First-principles data

We ran PBEsol on an Au-for-Pd substitution (site 1 of 2) in PdF3 (space group P321) (1 in every 9 substituted) and found that its substitution energy is 1.08 eV. When a film with its surfaces parallel to the (001) planes of AuBiO2 (ca. 12 Å thick, in the ordered crystal's own setting, outermost Bi sites occupied by Sb) is calculated with HISS, the ionization potential is 6.06 eV. When a neutral interstitial Kr atom in AgHg2InS4 (space group I-42m) (32-atom simulation cell) is calculated with r2SCAN+D3(BJ), the theoretical widest gap near the Fermi level is 0.434 eV and the theoretical gap between filled and empty levels is 0.434 eV. When a neutral missing N atom in Mo2N (space group Pmmn) (24-atom simulation cell) is calculated with r2SCAN-L, the density of states within about 0.4 eV of the Fermi level is 0.541 states/eV per atom. When neutral Ir on the Ru site in MgTaRuIr (space group F-43m) (32 atoms per supercell, pure elements as reference) is calculated with SG4 (remark: doubtful), the defect formation energy is -0.10 eV. When Te substituting for Se (site 1 of 3) in Ta5Se8 (space group C2/m) (1 in 16) is calculated with r²SCAN, the density of states within about 0.4 eV of the Fermi level is 0.501 states/eV per atom. When a neutral missing La atom in LaPt3Sn (space group P4mm) (30-atom simulation cell) is calculated with HSE12s, the density of states within about 0.4 eV of the Fermi level is 0.340 states/eV per atom. When MgIn2Se4 (space group P-42m) is calculated with TASK, the theoretical widest gap near the Fermi level is 2.390 eV and the theoretical gap between filled and empty levels is 2.390 eV.